Computed values

monoclinic GaIn2Sc3N6 (space group C2/m) | DFT (PBE) | effective mass of electrons: 0.07 m0
rhombohedral ZnKCsS2O6 (space group R3m) | DFT (PBEsol) | effective mass of electrons: 0.53 m0